Calculated properties

[CCSD(T) embedded in RPA+] ZnSe, chlorine interstitial migration, zinc-blende, q = +1 (remark: this method missed its lab check): activation energy for 3D migration = 0.62 eV
[RPA+ on HSE06's orbitals] SiC, vacancy-assisted diffusion of substitutional germanium on silicon sites, 4H, q = -2, unpaired electrons: 2 (remark: The program warned of gap_may_close and lost_moment; this method missed its lab check): hopping barrier within the (0 0 1) plane = 3.04 eV
[RPA+ on HSE06's orbitals] HfZrO4, lithium interstitial migration, ordered ferroelectric, q = +1 (remark: this method missed its lab check): activation energy for migration along [1 0 0] = 1.19 eV
[RPA+ on r2SCAN's orbitals] HfO2, phosphorus interstitial migration, polar orthorhombic, q = +5 (remark: this method missed its lab check): activation energy for migration along [0 0 1] = 1.44 eV
[r²SCAN] CdTe, vacancy-assisted diffusion of substitutional aluminum on cadmium sites, zinc-blende, q = -1 (remark: this method missed its lab check): activation energy for 3D migration = 1.70 eV
[CCSD(T) embedded in RPA+] HfSiO4, Fe migration by the interstitial mechanism, zircon-type, charge 0, unpaired electrons: 2 (remark: The program warned of embedding_open_shell_cut; this method missed its lab check): activation energy for migration along [0 0 1] = 0.44 eV
[CCSD(T) embedded in RPA+] Al2O3, ruthenium interstitial migration, θ-phase, q = +1, unpaired electrons: 1 (remark: The program warned of embedding_open_shell_cut; this method missed its lab check): activation energy for migration along [0 1 0] = 0.69 eV
[RPA+ on r2SCAN's orbitals] AlN, gallium interstitial migration, wurtzite, q = +3 (remark: this method missed its lab check): hopping barrier within the (0 0 1) plane = 1.55 eV
[HSE06] monoclinic ZrO2 [P2_1/c, #14], calcium interstitial migration, monoclinic, q = +2: barrier to migration along the (-1 0 2) plane = 2.07 eV
[RPA+ on HSE06's orbitals] C, H migration by the interstitial mechanism, diamond-cubic, charge -1: activation energy for 3D migration = 2.30 eV
[r²SCAN] BN, chlorine interstitial migration, hexagonal, q = -1 (remark: this method missed its lab check): hopping barrier within the (0 0 1) plane = 0.24 eV
[RPA+ on r2SCAN's orbitals] GeO2, aluminum interstitial migration, α-quartz, q = +1 (remark: this method missed its lab check): activation energy for 3D migration = 2.83 eV
[CCSD(T) embedded in RPA+] GaP, germanium interstitial migration, zinc-blende, q = 0 (remark: The region's orbitals weren't clearly set apart from the rest in both structures, so the two regions may not be alike): activation energy for 3D migration = 0.90 eV
[HSE06] GaSb, fluorine interstitial migration, zinc-blende, q = -1 (remark: not checked against measurements): activation energy for 3D migration = 0.67 eV
[HSE06] tetragonal SrTiO3 [I4/mcm, #140], zinc interstitial migration, tetragonal, q = +2: migration barrier for 3D diffusion = 0.80 eV
[RPA+ on HSE06's orbitals] TiO2, vacancy-assisted diffusion of substitutional chlorine on oxygen sites, anatase, q = +3 (remark: The r2SCAN search in 96 sites also met a path whose top is at only about 1.5 eV; this method missed its lab check): activation energy for 3D migration = 1.79 eV